Compound	Symmetry	Case	Method	Remark	Ionization potential [eV]
LiEuO2 (100)	Pnma	t_film = 11.3 Å	r2SCAN	-	4.59
Ca2MnBr6	-	neutral Br vacancy (next to 3 Ca) in a sheet, 27-atom cell	PBEsol	doubtful	3.67
InGaBi2	I-42d	(110) surface, 9.2 Å film	r2SCAN	-	4.25
KAuBr3	-	(100)-oriented film, ~11 Å thick, indexed on the ordered crystal's axes, outermost Br replaced by I	optB88-vdW	-	5.45